| Crystal | Symmetry | Case | Theory | Remark | Result |
|---|---|---|---|---|---|
| A15 CoV$_{3}$ | - | rhenium dopant on a cobalt site, 1 out of 8 | r2SCAN meta-GGA | - | density of states within about 0.4 eV of the Fermi energy 0.864 states/eV per atom |
| tetragonal NbTaSc$_{2}$Ge$_{2}$(001) surface | P$\bar{4}$m2, No. 115 | 22.1 Å thick | MACE-MPA-0 (machine-learned potential) | - | surface energy 1.08 J/m^2 |
| CoO$_{8}$Cl$_{2}$ | - | selenium dopant on a chlorine site in a sheet, 1 out of 6 | HSE06 hybrid DFT | doubtful | valence band maximum below the vacuum level 8.64 eV |
| monoclinic AlAu$_{8}$Pd$_{2}$(100) surface | C2/m, No. 12 | 13.8 Å thick | PET-MAD-S 1.6 (machine-learned potential) | - | surface energy 1.24 J/m^2 |
| CaPS$_{3}$ | - | neutral calcium vacancy in a sheet, 40-atom host supercell | DFT (PBEsol) | - | net spin magnetic moment per cell 2 Bohr magnetons; largest single-site spin moment (m$_{max}$) 0.180 Bohr magnetons |
| tetragonal CuNi$_{4}$Pt$_{5}$ | P4/mmm, No. 123 | gallium dopant on a platinum site (site 1 of 3), 10% Ga-doped | PBEsol+DMFT | - | largest lasting magnetic moment of any d shell in the paramagnetic regime 0.364 Bohr magnetons; largest equal-time local magnetic moment of any d shell 1.065 Bohr magnetons |
| tetragonal Cu$_{3}$Ni(110) surface | P4/mmm, No. 123 | 5.3 Å thick | r2SCAN meta-GGA | - | mean nearest-neighbour distance 2.458 Å; slab thickness d between the centres of the outermost atoms 3.545 Å; minimum atomic pair distance r$_{min}$ 2.427 Å |
| hexagonal MoWSeTe$_{3}$ | P$\bar{6}$m2, No. 187 | vanadium dopant on a tungsten site (next to 6 Te), 1 out of 6 | HSEsol | doubtful: the k-mesh, or the interpolation on it, may be too coarse | net spin magnetic moment per cell 0.001 Bohr magnetons; largest single-site spin moment (m$_{max}$) 0.093 Bohr magnetons |